{"compound": "quartz (SiO₂)", "space_group": "P3₂21, no. 154", "system": "pair made of a substitutional C impurity at the Si site and K in an interstitial position, C1 geometry, q = +1", "method": "RPBE at r2SCAN's lattice", "remark": "may depend on the cell's size and k-points", "mean distance from C to 2 O neighbours (for the defect's C) [Å]": 1.370}
{"compound": "gaseous AlH2(OiPr)", "system": "name: dihydrido(isopropoxo)aluminium", "method": "ωB97X-D3(BJ)", "zero-point energy [eV]": 3.060}
{"compound": "loss of one H atom from adsorbed AlHF₂ to the Al/Ir-terminated IrAl(110) surface, leaving AlF₂* and H*", "method": "optB88-vdW//rev-vdW-DF2", "remark": "the same calculation in rev-vdW-DF2 missed its lab check; a bond is so stretched that an adsorbate may be little more than its pieces", "activation barrier from the adsorbed reactant [eV]": 0.22}
{"compound": "zinc-blende SiC", "system": "Fe in an interstitial position, charge q = 0, 2S = 2", "method": "r2SCAN + T-matrix and Boltzmann transport", "remark": "this method missed its lab check; leaves out scattering by the defect's spin or reorientation; may not be converged in the phonon mesh", "threshold defect concentration (lowering the lattice thermal conductivity at 300 K by 10%) [cm⁻³]": 2e+18, "threshold defect concentration (lowering the lattice thermal conductivity at 300 K by 50%) [cm⁻³]": 4.6e+19}